DFT results

We ran HSE06 on HSE06+D3(BJ) geometries on a Hf atom (bonded to 5 O at 1.96 to 2.16 Å; 2.2 Å from the defect's centre; 2.1 Å into the amorphous HfO2 from the interface) at an O vacancy (charge +2; 4.2 Å into the amorphous HfO2 from the interface) in a stack of amorphous HfO2 on monolayer WSe2 (remark: one small model of the interface; atoms move off their sites) and found that its ground-state IAO charge of Hf is 1.54 e.
We ran HSE06 on a Hf atom (bonded to 5 O at 1.92 to 2.18 Å; 2.2 Å from the defect's centre; 1.2 Å into the monoclinic HfO2 from the interface) at an O vacancy (charge +2; 0.7 Å into the monoclinic HfO2 from the interface) in a stack of monoclinic HfO2(001) on amorphous SiO2 (remark: one small model of the interface) and found that its ground-state IAO charge of Hf is 1.60 e.